Crystal & Symmetry & System & Method & Result \\
\hline
Bi5Au3Sb & P31m, No. 157 & (10-10) surface, 11.7 Å film & HSE06 & density of states within about 0.2 eV of the Fermi energy 0.411 states/eV per atom \\
ZnHgMgSe3 & P3m1, No. 156 & substitutional indium impurity at the mercury site, 1 in 4 & PBEsol & substitution energy 0.00 eV \\